First-principles data

compound & symmetry & system & functional & remark & substitution energy [eV] \\
\hline
LaYNb₂O₈ & C2, monoclinic & substitutional Mo impurity at the Nb site (site 2 of 2), sublattice concentration 1/4 & GGA-PBEsol & - & 3.26 \\
BiSbSeTe₂ & Cm, monoclinic & substitutional I impurity at the Se site (3-fold site), sublattice concentration 1/6 & PBE+D3(BJ) & doubtful & -0.04 \\
Ti & P6/mmm & V substituting for Ti (11-fold site), 1 in 36 & PET-OMat-S (machine-learned potential) & - & 0.30 \\
Mo₄S₂Se₅Te & P3m1, trigonal & substitutional N impurity at the S site (site 1 of 2), sublattice concentration 1/6 & PBE+D3(BJ) & - & 1.96 \\